Computed values

Q: What does SOGGA give for MgZrZn2 (space group P4/mmm)?
A: The formation enthalpy is -0.20 eV/atom.

Task: estimate the SevenNet-l3i5 (machine-learned potential) result for Ca₂Co₄Si₂GeSb (space group Amm2).
Answer: VRH shear modulus G 41.41 GPa, modulus of elasticity (Hill average) 108.1 GPa, maximum phonon frequency at Γ (simulation cell) 359.0 cm-1, CaCo₂SiGe–CaCo₂SiSb mixing energy (I4mm endmembers as reference) 0.073 meV per atom, ν_VRH 0.305 and aggregate compressional wave velocity VP 5.071 km/s

Task: estimate the HSE06 result for Al2PSb (space group Pmc21).
Answer: computed lowest direct band-gap energy E_dir 1.457 eV

Task: estimate the r2SCAN result for Ca₂PdNiZn (space group Imm2) (at 10 GPa) (remark: without LO-TO splitting).
Answer: highest optical phonon frequency at Γ 261 cm-1

Task: estimate the HSE06 result for FrRbK2OI2 (space group I4mm).
Answer: average volume per atom 40.5 Å3/atom

Q: What does MACE-MPA-0 (machine-learned potential) give for CaIrRh (space group Imma)?
A: The formation enthalpy is -0.46 eV/atom.

Q: What does PBEsol give for K₂AcLaO₄ (space group P2/m)?
A: The hole conductivity effective mass (directional harmonic mean) is 1.255 m_0, the VRH shear modulus G is 34.74 GPa, the modulus of elasticity (Hill average) is 88.67 GPa, the ν_VRH is 0.276 and the aggregate compressional wave velocity VP is 4.496 km/s.

Q: What does PET-OMat-S (machine-learned potential) give for ordered Sn₀.₅Ge₀.₄Si₀.₁ (space group Imm2) (at 6 GPa) (remark: without LO-TO splitting)?
A: The highest optical phonon frequency at Γ is 364 cm-1.

Task: estimate the LDA result for InGeCrF6 (space group P3) (-0.75% uniaxial strain along [11-20]).
Answer: net magnetization 0.33 μB/atom

Task: estimate the B1WC result for Al3NP2 (space group Imm2) (at 20 GPa).
Answer: computed band gap 0.64 eV

Q: What does PBEsol give for In₄P₂AsSb (space group P4̄m2)?
A: The K0 is 56 GPa.

Task: estimate the r2SCAN+rVV10 result for RuRh2Pt (space group I-4m2) (+1.5% uniaxial strain along [001]).
Answer: mean density of states in a window of roughly ±0.2 eV centred on EF 1.157 states/eV per atom, mean magnitude of the group velocity on the Fermi surface 4.650 10⁵ m/s, elastic strain energy 3.087 meV per atom and applied uniaxial stress (σ > 0 for tension) 4.939 GPa